Computed values

HSE06 run on trigonal Cs4PbSb4Sn3 (P3m1), -2.4% equibiaxial strain in (10-10), other strain components zero finished: mean distance to the nearest neighbour = 3.178 Å, shortest distance from Pb to its first shell of neighbours = 2.970 Å, longest distance from Pb to its first shell of neighbours = 3.000 Å
LDA+U run on monoclinic AgCuGe2N2O2 (Pm) (remark: doubtful: it includes the strain energy of another functional's geometry) finished: energy of mixing from CuGeNO and AgGeNO in the Pmc21 structure = -3.576 meV/atom